copper (Fm-3m, no. 225), (111) cleavage with V replacing Cu atoms at the fracture plane, 4.52 V per nm² or 1 per 4 primitive cells of the plane, neutral cell, cut between atomic planes 2.06 Å apart, with V on the relaxed surface after cleaving / r²SCAN / Bader charge of V: 0.89 e / shortest V-Cu distance: 2.542 Å / height of V above the outermost host atom: 0.28 Å / magnetic moment of V: 2.21 μB